DFT results

1. Cs3CuU4V4O24 [P1]: r²SCAN volume per atom 17.4 Å³/atom